Formula & Space group & System & Theory & Electron affinity [eV] \\
\hline
(11-20) HgCdBeSe3 surface & P3m1 & 8.1-Å-thick slab & DFT-LDA & 4.64 \\
skippenite (Bi2Se2Te) & R-3m & 2D sheet, 3 ML & HSE06@PBE & 4.61 \\
(11-20) AlGa2P2As surface & P3m1 & 5.9-Å-thick slab & GGA-PBEsol & 5.10 \\
MgGeO3 & C2/m & (100) surface, 18.5 Å film & revPBE & 4.65 \\
(100) Al3Ga2P2As3 surface & Imm2 & 4.0-Å-thick slab & HSE06@PBE & 3.46 \\
diamond cubic Si & Fd-3m & (111) surface, 9.4 Å film, hydrogen-capped & GGA-PBEsol & 3.78 \\
LuYO3 & P3m1 & (11-20) surface, 7.2 Å film & HSE06@PBE & 1.51 \\
hexagonal Na3Bi & P63/mmc & (0001) surface, 14.4 Å film & GGA-PBEsol & 2.80 \\